First-principles data

zinc at the Σ7 twist grain boundary on the (0001) plane of hcp ruthenium, sitting substitutionally on Ru positions, solute excess counted as 2.26 solute atoms per nm² / r²SCAN + Landauer transport (remark: this method missed its lab check on pure metals' clean boundaries; the solute changed the boundary's structure; may not be converged) / Δγ_GB (specific resistance change from the clean GB) 0.226 fΩ m² / RA product 0.853 fΩ m² / R̄ 59.0 % / areal Landauer conductance 0.6916 ×10¹⁵ S/m²
C at the Σ3 (110) twist grain boundary in bcc W, interstitial, 4.69 solute atoms per nm² / r²SCAN + Landauer transport (remark: this method missed its lab check on pure metals' clean boundaries; the functionals differ widely on the added resistance; may not be converged) / Δγ_GB (specific resistance change from the clean GB) -0.14 fΩ m² / RA product 1.37 fΩ m² / R̄ 52.4 % / areal Landauer conductance 0.3824 ×10¹⁵ S/m²
Σ5 (310)[001] symmetric tilt grain boundary of Cu3Au-type Al3Sc with substitutional Co on Al sites, number of solute atoms per unit GB area = 0.95 nm⁻² / r²SCAN + Landauer transport (remark: this method missed its lab check on pure metals' clean boundaries; may not be converged) / Δγ_GB (specific resistance change from the clean GB) 0.050 fΩ m² / RA product 1.84 fΩ m² / R̄ 51.6 % / areal Landauer conductance 0.2801 ×10¹⁵ S/m²
Ru at the [1-10] Σ19 (331) symmetric tilt GB in fcc Cu, sitting substitutionally on Cu positions, solute excess counted as 3.59 solute atoms per nm² / PBEsol + Landauer transport (remark: the same calculation in r2SCAN missed its lab check on pure metals' clean boundaries; may not be converged) / Δγ_GB (specific resistance change from the clean GB) 0.271 fΩ m² / RA product 0.523 fΩ m² / R̄ 37.7 % / areal Landauer conductance 0.7213 ×10¹⁵ S/m²